Calculated properties

OFR2 predicts that NpAlGa (P6$_3$/mmc) has a magnetic moment of 1.12 μB per atom. PBEsol gives Fe4Ni5 (I4/m) (at 10 GPa) a magnetic moment of 1.46 μB per atom. LDA gives Co2Cu (P-3m1) a magnetic moment of 1.02 μB per atom. WC predicts that V$_4$Mo$_3$Ni (P4/mmm) has a magnetic moment of 0.00 μB per atom. HSE06 predicts that MnPd$_8$ (I4/mmm) has a magnetic moment of 0.81 μB per atom. PBEsol predicts that AgCr$_4$MnSe$_8$ (F$\bar{4}$3m) has a magnetic moment of 1.14 μB per atom. PBEsol predicts that Ti$_4$CrC$_2$N$_3$ (I4mm) (remark: not the ground state) has a magnetic moment of 0.08 μB per atom. PBEsol gives TiTe$_5$ (Cmmm) a magnetic moment of 0.15 μB per atom. PBEsol predicts that Hf$_5$Fe$_4$Ga (P4/mmm) has a magnetic moment of 0.10 μB per atom. HSE06 gives BaAg$_2$CuF$_8$ (I$\bar{4}$) a magnetic moment of 0.08 μB per atom. LDA (VWN) gives CoCrRhSe4 (Cm) (spins parallel) a magnetic moment of 0.33 μB per atom. PBEsol gives LiMnC2O6 (R-3) a magnetic moment of 0.40 μB per atom. LDA gives Mn$_2$CdGa (P4/mmm) a magnetic moment of 1.29 μB per atom. PBEsol predicts that CrAuTe$_4$ (P2/m) has a magnetic moment of 0.00 μB per atom. OFR2 gives CrCo$_2$Ge (P4/mmm) (+0.8% biaxial strain parallel to (110)) a magnetic moment of 1.00 μB per atom. LDA (VWN) predicts that Fe$_2$TlTe$_3$ (Cmcm) (parallel spins) has a magnetic moment of 0.54 μB per atom.